Calculated properties

Mg replacing Ga near the interface of an amorphous Al₂O₃ layer on amorphous InGa₃Zn₂O₈, depth in a-InGa₃Zn₂O₈ = 2.3 Å, relative to interface 1 by r²SCAN (remark: one site in one model; shallow levels aren't counted) -> stable charge across the gap of amorphous InGa3Zn2O8 -1 e